When the (001) facet of Er₃Zn₇Ga₄ intermetallic (space group C2/m) is calculated with r2SCAN, the vacuum work function is 4.16 eV.

We ran r2SCAN on a B2 TlLa(321) slab and found that its vacuum work function is 3.04 eV.

When the (112) facet of ZrPt₆Sn intermetallic (space group P4/mmm) is calculated with r²SCAN+rVV10, the vacuum work function is 5.16 eV.

When the (112) facet of Ti₆In₂N (titanium indium nitride) (space group P4/mmm) is calculated with r2SCAN, the vacuum work function is 4.40 eV.

When the (101̄7) facet of Li₄LaP₂ (lithium lanthanum phosphide) (space group R3̄m) is calculated with r2SCAN, the vacuum work function is 3.20 eV.

We ran LDA on a L10 GaTi(211) slab and found that its vacuum work function is 4.29 eV.

We ran r2SCAN on the (001) facet of MgTiNi intermetallic (space group P4/nmm) (without spin polarization) and found that its vacuum work function is 3.48 eV.

We ran r2SCAN on the (101) facet of Li₃Cu₂O₄ (lithium copper oxide) (space group C2/m) and found that its vacuum work function is 3.82 eV.

As measured, VN (Fm-3m) has a work function of 3.56 eV. We ran r2SCAN on a WC-type VN(112̄1) slab and found that its vacuum work function is 3.27 eV.

When the (0001) surface of 1T-TaTe2 (space group P-3m1) is calculated with r²SCAN+rVV10, the vacuum work function is 4.56 eV.

Experiment gives NbN (phase not stated) a work function of 3.92 eV. When the (10-11) surface of NbN (space group P-62m) is calculated with r2SCAN, the vacuum work function is 3.91 eV.

When the (101) facet of Y₂Zr₃Si₄ (yttrium zirconium silicide) (space group P4₁2₁2) is calculated with r²SCAN+rVV10, the vacuum work function is 4.23 eV.

When the (114) surface of TiNb2B4 (space group Immm) is calculated with r2SCAN, the vacuum work function is 3.76 eV.

When the (100) surface of TiTa3Nb2 (space group Cmmm) is calculated with r2SCAN, the vacuum work function is 4.65 eV.

When the (110) facet of LaGdAl₄ intermetallic (space group F4̄3m) is calculated with r2SCAN, the vacuum work function is 3.78 eV.

We ran r2SCAN on the (310) facet of Zr₂Co₂In intermetallic (space group P4/mbm) and found that its vacuum work function is 3.97 eV.

We ran r2SCAN on the (211) surface of antiperovskite Nd3PbN (space group Pm-3m) and found that its vacuum work function is 2.58 eV.

We ran r2SCAN on the (100) surface of HoNiGa4 (space group Cmcm) (no spin) and found that its vacuum work function is 4.25 eV.

When the (011̄3) facet of BaLa₂O₂ (barium lanthanum oxide) (space group P3̄m1) is calculated with r2SCAN, the vacuum work function is 2.50 eV.

When the (110) facet of Ti₂MoZn intermetallic (space group P4/mmm) is calculated with r2SCAN, the vacuum work function is 4.49 eV.

We ran r2SCAN on the (001) facet of KPtN (potassium platinum nitride) (space group P4₂/mmc) and found that its vacuum work function is 5.22 eV.

When the (331) facet of ScHfRu₂ intermetallic (space group Fm3̄m) is calculated with r²SCAN+rVV10, the vacuum work function is 3.91 eV.

When the (221) surface of TaNb2Si2 (space group P4/mbm) is calculated with r2SCAN, the vacuum work function is 4.31 eV.

When the (310) facet of HfZr₄N₄ (hafnium zirconium nitride) (space group I4/m) is calculated with r2SCAN, the vacuum work function is 2.66 eV.

We ran r2SCAN on the (301) surface of CaPd4Sb2 (space group P42/mnm) and found that its vacuum work function is 4.09 eV.

When the (021) facet of ThAuAl₂ intermetallic (space group Cmcm) is calculated with r2SCAN, the vacuum work function is 3.18 eV.

When the (20-1) surface of CaAu6 (space group C2/c) is calculated with r2SCAN, the vacuum work function is 4.22 eV.

We ran r2SCAN on the (114) surface of Fe2BeSi (space group I4/mmm) and found that its vacuum work function is 4.44 eV.

We ran r2SCAN on the (103) facet of MgPt₂Al intermetallic (space group P4/mmm) and found that its vacuum work function is 4.16 eV.

When the (100) facet of ThGe₂ (thorium germanide) (space group Cmmm) is calculated with r2SCAN, the vacuum work function is 3.94 eV.

When Ti2O3 (R-3c) is measured, the work function is 3.9 eV (single crystal, (10-12) face, UHV cleaved). When a corundum-type Ti₂O₃(112̄3) slab is calculated with r2SCAN, the vacuum work function is 2.94 eV.

When a Zr₅Si₂Bi₂(100) slab (space group Cmce) is calculated with r2SCAN, the vacuum work function is 4.50 eV.